When CuMg8Hg2MoTe12 in P1 is calculated with r2SCAN+rVV10 (remark: the magnetic order is undecided), the site magnetic moment (max.) is 2.17 μ_B, the spontaneous magnetization is 0.04 T and the magnetic energy difference ΔE = E_other − E_FM (lowest-energy other order) is 0.0 meV per magnetic atom.
When Na9Ni5Sn5O19 in P1 is calculated with r2SCAN+U, the shear modulus of elasticity is 70 GPa and the Young's modulus is 174 GPa.
We ran an estimate of Ce³⁺'s light (r2SCAN+U ΔSCF and a learned potential's force constants, scaled to measurement) on F7NaY2 in R-3m and found that its est. Ce(III) 5d-to-4f transition energy in emission is 3.98 eV.
We ran r2SCANh on molybdenum(III) oxide in R-3c and found that its enthalpy of formation is -1.9 eV atom⁻¹.